compound; space group; case; method; result
HfZrTi2O8; No. 89; uniaxially strained by -4.5% along [110], zero transverse strain; DFT (r2SCAN); "mean distance to the nearest neighbour 1.904 Å; shortest distance from O to its first shell of neighbours 1.856 Å; longest distance from O to its first shell of neighbours 1.863 Å"
hexagonal MnNiGe; No. 194; uniaxially strained by +3% along [1-100], zero transverse strain; DFT-PBE; "mean distance to the nearest neighbour 2.467 Å; shortest distance from Ge to its first shell of neighbours 2.386 Å; longest distance from Ge to its first shell of neighbours 2.775 Å"